| formula | symmetry | functional | calculated band gap [eV] |
|---|---|---|---|
| SnGe2SeTe2 | P3m1 | HSE06@PBE | 0.4 |